Simulation summary

Compound; Case; Method; Remark; Result
methyl-terminated amorphous SiO2 with residual OH (2.8 Si-CH3 and 1.4 OH per nm²), a model of SiOCH; "reaction Ru(tmm)(CO)3 → Ru(tmm)(CO)2* + CO (Ru(tmm)(CO)3 = tricarbonyl(trimethylenemethane)ruthenium) at a full inhibitor layer of methanesulfonic acid (bound by MeSO3H + OH* → CH3SO3* + H2O; 0.7 per nm²), simulation cell cross-section 1.45 nm²"; rev-vdW-DF2//r²SCAN+rVV10; "not checked against measurements; one patch of a glass that a learned potential made; the slab may have a lower form"; "saddle-point energy relative to the isolated reactants 1.43 eV; activation barrier relative to the adsorbed state 1.84 eV; E_TS(inhibited) − E_TS(uninhibited), each at its best site 0.22 eV; reaction energy to the adsorbed products, relative to the separated reactants 1.26 eV; reaction energy to the fully separated products, referenced to the separated reactants 1.45 eV"
a-Al2O3 with a surface OH coverage of 7.2 per nm²; reaction O-H* + Si2H6 → O-SiH2(SiH3)* + H2, simulation cell cross-section 1.11 nm²; r²SCAN+rVV10; "this method missed its lab check on barriers; one patch of a glass that a learned potential made; the slab has a lower form"; saddle-point energy relative to the isolated reactants 0.39 eV
pristine W(110); "reaction [C2H6N]* + HfCl4 → Cl* + [C2H6N]HfCl3 at a full inhibitor layer of bis(dimethylamino)dimethylsilane (bound by SiMe2(NMe2)2 → SiC4H12N* + C2H6N*; 1.3 per nm²), simulation cell cross-section 1.48 nm²"; rev-vdW-DF2//r²SCAN+rVV10; not checked against measurements; "saddle-point energy relative to the isolated reactants 0.29 eV; activation barrier relative to the adsorbed state 0.65 eV; reaction energy to the adsorbed products, relative to the separated reactants -0.40 eV; reaction energy to the fully separated products, referenced to the separated reactants 0.15 eV"
pristine Ru(0001); "reaction Hf(NMe2)4 → Hf(NMe2)3* + NMe2* (Hf(NMe2)4 = tetrakis(dimethylamido)hafnium) at a full inhibitor layer of diethyl sulfide (bound by Et2S → C2H5S* + C2H5*; 2.5 per nm²), simulation cell cross-section 1.57 nm²"; rev-vdW-DF2//r²SCAN+rVV10; "not checked against measurements; an unconfirmed saddle; the inhibitors move aside, over an unknown barrier"; "saddle-point energy relative to the isolated reactants 0.90 eV; activation barrier relative to the adsorbed state 1.64 eV; E_TS(inhibited) − E_TS(uninhibited), each at its best site 3.46 eV"